* amorphous SiO2 with 4.1 OH per nm², reaction acetone → C3H6O* (in which the surface's O-Si bond parts), 1.45 nm² cell: r2SCAN+rVV10 (remark: one patch of a glass that a learned potential made; the slab has a lower form) C-O distance at the transition state (a bond that the reaction forms) 1.89 Å, O-Si distance at the transition state (a bond that the reaction forms) 1.80 Å, O-Si distance at the transition state (a bond that the reaction breaks) 1.94 Å, lower bound on the transition state's imaginary frequency 224 cm-1
* the gas-phase reaction SiH3(OSiMe3) → SiH2 + SiMe3(OH): r2SCAN-D4//PBE0-D3(BJ) (remark: not checked against measurements) reaction enthalpy at 298 K 348.4 kJ/mol
* gas-phase dissociative electron attachment e⁻ + IrCp(CO)(CNMe) → Ir(CO)(CNMe)⁻ + Cp, CNMe: methyl isocyanide: PBE0-D3(BJ)//ωB97X-D3(BJ) (remark: not checked against measurements) thermochemical threshold energy at 0 K 2.39 eV
* Ta2V3Si [P63/mmc], r2SCAN structure: DFT-r2SCAN ballistic conductance per area (across the (0001) plane) 0.698 ×10¹⁵ S/m², ballistic conductance per area (across the (10-10) plane) 0.525 ×10¹⁵ S/m², ballistic conductance per area (across the (11-20) plane) 0.537 ×10¹⁵ S/m², ballistic conductance per area (across the (10-11) plane) 0.590 ×10¹⁵ S/m²
* 6-atom silver nucleus on clean TiN(111) (Ti-terminated), minimum-energy configuration found, non-reacted with the surface: RPBE (remark: the same calculation in r2SCAN+rVV10 missed its lab check; a larger cell may hold a lower, longer shape; the program warned about an electronic state; the slab's magnetism may be an artefact) binding energy per atom against isolated adatoms (positive if bound) 0.02 eV, energy to detach one atom as an isolated adatom 0.04 eV
* product complex of the gas-phase reaction MoCl5 + Si(OCH3)(OSiH3)3 → Mo(OSi(OSiH3)3)Cl4 + CH3Cl, doublet; second reactant: a molecular model of a methoxy group; surface modeled: silica: ωB97X-D3(BJ) C-Cl distance (bond that the reaction forms) 1.78 Å, C-Cl Mayer bond order (bond that the reaction forms) 0.92
* reaction Ti(CH3CH(CH3)O)* → Ti* + CH3CH(CH3)O* on Al-terminated γ-TiAl(110): RPBE//rev-vdW-DF2 (remark: this method puts whole depositions too far uphill) reaction energy (each species adsorbed separately) 0.74 eV
* reaction Ta(NH₂)₄(g) + e⁻ → Ta(NH₂)₃(g) + NH₂⁻(g): ωB97M-V//ωB97X-D3(BJ) (remark: not checked against measurements) thermochemical threshold energy at 0 K 3.30 eV
* zincite (ZnO), point defect Pd_Zn: DFT-r2SCAN distance from the Pd atom to its nearest neighbour, O (charge +1) 2.06 Å, displacement of the Pd atom from the lattice site (charge +1) 0.03 Å, distance from the Pd atom to its nearest neighbour, O (charge 0) 2.13 Å, displacement of the Pd atom from the lattice site (charge 0) 0.32 Å, distance from the Pd atom to its nearest neighbour, O (charge -1) 2.06 Å, displacement of the Pd atom from the lattice site (charge -1) 0.76 Å
* gas-phase ion-pair formation e⁻ + Hf(vinyl)(OMe)3 → Hf(OMe)3⁺ + C2H3⁻ + e⁻: B2GP-PLYP-D3(BJ)//ωB97X-D3(BJ) (remark: not checked against measurements) thermochemical threshold energy at 0 K 9.07 eV
* AlCu [C2/m], point defect Ti_Cu, copper site, Wyckoff 2a, monoclinic angle β = 125°: PBEsol + defect scattering theory (remark: not checked against measurements) residual resistivity in the dilute limit (averaged over directions) 29.9 μΩ cm per at.%
* gas-phase reaction MoO2Cl2 → MoO2Cl + Cl: a collision-limit estimate on ωB97M-V//PBE0-D3(BJ) (remark: not checked against measurements) log10 of an upper bound on the high-pressure rate constant in s⁻¹ (200 °C) -26.8, log10 of an upper bound on the high-pressure rate constant in s⁻¹ (300 °C) -19.1, log10 of an upper bound on the high-pressure rate constant in s⁻¹ (400 °C) -13.7
* cubic diamond (C), point defect Hf_C, μ_tot(q = 0) = 0 μB, μ_tot(q = -1) = 1 μB: r2SCAN + one-dimensional multiphonon theory with HSE06 coupling (remark: the carrier changes its orbital on the way; one charge would lose its carrier to a band; from an extrapolated curve; such values missed their lab check badly, and real capture can be far faster) direct multiphonon capture cross-section at 300 K (electron capture at charge 0) 1e-17 cm²
* hydroxylated monoclinic HfO2(-111), with 2.3 terminal OH and 2.3 bridging OH per nm², C atom (bonded to 2 H, O and C; one of 4 alike) of intact adsorbed Si(OEt)4, coverage 0.76 per nm²: r2SCAN on r2SCAN+rVV10 geometries Bader charge of C (ground state) 0.57 e, Bader charge of C (with the core hole, counting its charge) -0.54 e, adsorbate's gain of Bader electrons with the core hole (which overstates the charge transfer) 0.14, range of the initial-state C 1s shifts over the like atoms (highest less lowest) 0.31 eV
* gas-phase DEA reaction PHBr₂ + e⁻ → PHBr⁻ + Br: ωB97M-V//ωB97X-D3(BJ) (remark: not checked against measurements) thermochemical threshold energy at 0 K 1.06 eV
* gas-phase EI fragmentation pathway GeCl₃I + e⁻ → GeCl₃ + I⁺ + 2e⁻: PBE0-D3(BJ)//ωB97X-D3(BJ) (remark: not checked against measurements) thermochemical threshold energy at 0 K 12.88 eV
* cleavage of the Si(OH)-Si backbond by HF₂⁻ in water at a corner of the H-capped Si10 cage model of Si(111), explicit solvation by 3 further H2O, 1 mol dm⁻³ etchant, by an associative mechanism: ωB97M-V/SMD//B3LYP-D4 (remark: this method missed its lab check; no saddle was found, so a constrained structure stands in for it) electronic energy of the second transition state relative to the separated reactants (Si-Si breaks and H transfer) 2.5 kJ/mol
* amorphous 1:1:4 indium-gallium-zinc oxide, O atom (bonded to 2 Ga and 1 Zn; 2.84 Å from the defect) at interstitial H (charge -1; as a hydroxyl; nearest metals Zn at 2.5 Å, In at 2.5 Å, Zn at 2.6 Å, Zn at 2.6 Å and In at 2.7 Å): DFT-r2SCAN (remark: such values missed their lab check; a learned potential made the glass; it may ionize in a larger cell; metals trap two of the electrons, and in HSE06 such forms are almost never as stable as charge +1; includes a lasting rearrangement of the glass) quadrupole coupling C_Q of ¹⁷O 5.53 MHz, field-gradient asymmetry η 0.23
* Si-Si bond oxidation by H₂O₂ in water (silicon cluster model SiF₃-SiH₃), with 3 extra water molecules treated explicitly, 1 mol L⁻¹ etchant, oxidation via a multistep mechanism: PBE0-D3(BJ)/SMD//B3LYP-D4 (remark: this method missed its lab check) Gibbs energy barrier at 25 °C (largest rise from the reactants or any minimum reached first) 47.7 kJ/mol, log10 of the Eyring rate per bond in s⁻¹ (25 °C, 1 mol/L of etchant) 4.4
* abstraction reaction HfI₄ + SiH₃ → HfI₃ + SiH₃I in the gas phase: PW6B95-D3(BJ)//ωB97X-D3(BJ) (remark: the same calculation in ωB97M-V missed its lab check on transition metals' reaction enthalpies; strong spin-orbit coupling is left out) reaction enthalpy at 298 K 44.6 kJ/mol
* amorphous 5:1:3 indium-gallium-zinc oxide, O atom (bonded to 2 In and 1 Ga at 1.80 to 2.19 Å), pristine structure from quench run 1: DFT-r2SCAN (remark: such values missed their lab check; a learned potential made the glass) quadrupole coupling C_Q of ¹⁷O 4.04 MHz, field-gradient asymmetry η 0.46
* Si2H6 adsorbed on Ni/Si-terminated NiSi(111) precovered with 1.9 acac per nm², 1.54 nm² cell, acac: acetylacetonate: r2SCAN+rVV10//rev-vdW-DF2 (remark: the same calculation in rev-vdW-DF2 missed its lab check on clean surfaces; an adsorbed state may be short-lived; the clean surface's cell may differ in width; it binds differently on the clean surface) change in adsorption energy from the clean surface (positive if weaker) 0.15 eV
* InGaZnO₄ (amorphous, low density, 5.24 g/cm³), O atom (bonded to 2 In and 1 Ga; 2.80 Å from the defect) at interstitial H (charge +1; as a hydroxyl; nearest metals Zn at 2.4 Å, In at 2.6 Å, Zn at 2.6 Å, Zn at 2.8 Å and In at 2.9 Å): HSE06 on r2SCAN geometries (remark: such values missed their lab check; a learned potential made the glass) quadrupole coupling C_Q of ¹⁷O 5.83 MHz
* the aqueous equilibrium [Hf(OH)2(H2O)6]²⁺ + NH3 ⇌ [Hf(NH3)(OH)2(H2O)5]²⁺ + H2O: DLPNO-CCSD(T)/CBS//B3LYP-D4 plus ωB97M-V/SMD solvation with no outer waters (remark: not checked against measurements, and ωB97M-V/SMD's mean absolute error on binding constants is 8.1 log units) log10 of the equilibrium constant at 25 °C 3.0
* amorphous In-Ga oxide (In:Ga = 1:1), In atom (bonded to 6 O at 2.07 to 2.41 Å), defect-free, quenched sample 1: LAK on r2SCAN geometries (remark: such values missed their lab check, which had only other elements; a learned potential made the glass; the sign means little, as η is near 1) quadrupole coupling C_Q of ¹¹⁵In 199 MHz
* Al(C₂H₅)Br on Al-terminated Al₃Ta(110): rev-vdW-DF2 net Bader charge on the adsorbate -0.30 e, work function change on adsorption (one adsorbate per 1.4 nm²) 0.07 eV, highest harmonic wavenumber of the adsorbate 2980 cm-1
* a 4-atom Ir cluster on Ag(111), lowest flat-lying form: r2SCAN+rVV10 shortest Ir-Ir distance within the cluster 2.37 Å, shortest distance to a surface Ag atom 2.70 Å, net Bader charge on the cluster -0.51 e, net Hirshfeld spin moment on the cluster 4.0 μB, adhesion energy against the free cluster frozen in this shape (positive if bound) 7.29 eV
* tetragonal WSi₂(112) slab with Si termination and a CH₃ adsorbate layer, periodic surface cell of 1.24 square nanometres: rev-vdW-DF2 (remark: not checked against measurements) mean adsorption energy per adsorbate (negative if bound) (0.8 per nm²) -2.90 eV, mean adsorption energy per adsorbate (negative if bound) (3.2 per nm²) -2.84 eV, mean adsorption energy per adsorbate (negative if bound) (4.8 per nm²) -2.78 eV
* wurtzite AlN [P63mc], Al on N's site, charge +3, spin 1/2, about C1 symmetry, nucleus: N with 4 Al at 1.83 to 1.93 Å, 2.82 Å from the atom with the most spin: DFT-HSE06 (remark: this charge is never the stable one) net p spin on the atom (in its PAW sphere) 0.033 electrons
* reaction Ir(EtCp)(cod)(g) + 30 H2O(g) → Ir(s) + 15 CO2(g) + 81/2 H2(g), cod: 1,5-cyclooctadiene: ωB97M-V with measured sublimation enthalpies (remark: this method missed its lab check) reaction enthalpy at 298 K 13.40 eV
* AlTi₂C [P6₃/mmc], O trapped at a vacancy of C: RPBE on rescaled r2SCAN geometries (remark: not checked against measurements) log10 of the vacancies per host atom needed to trap half of the O (100 °C) -36.9, log10 of the vacancies per host atom needed to trap half of the O (400 °C) -20.7, log10 of the vacancies per host atom needed to trap half of the O (800 °C) -13.1
* the aqueous cleavage of the Si-N bond of Si(NH2)3-N(CH3)2 (a cluster model of SiCN) by acid hydrolysis with H3O⁺, 3 further explicit waters, etchant at 1 mol/L, associative path: PBE0-D3(BJ)/SMD//B3LYP-D4 (remark: this method missed its lab check; the change with temperature is unreliable; probably overstates the barrier, as another protonated group would leave first; ωB97M-V's Si-N barriers are far below those from measured etch rates) log10 of the Eyring rate per bond in s⁻¹ (80 °C, 1 mol/L of etchant) 7.8, log10 of the Eyring rate per bond in s⁻¹ (160 °C, 1 mol/L of etchant) 8.5